Calculated properties

LaAgAl$_{2}$ (R-3m) by r2SCAN meta-GGA => theoretical band gap 0.00 eV
Ho$_{3}$CO$_{2}$(100) surface (C2/c) by r2SCAN meta-GGA => surface energy 1.50 J/m2
Er$_{2}$Rh$_{3}$Ga$_{5}$(121) surface (Ibam) by r2SCAN meta-GGA => surface energy 1.56 J/m2
Tl$_{2}$TiO$_{3}$(102) surface (Pnma) by r2SCAN meta-GGA => surface energy 0.28 J/m2